Calculated properties

According to LDA, BaPbBO3Br (P3) (remark: doubtful: the cell and its end members may not have kept one structure) has an E<sub>mix</sub> (ref. Pb<sub>2</sub>BO<sub>3</sub>Br and Ba<sub>2</sub>BO<sub>3</sub>Br, both P321) of -34.78 meV per atom.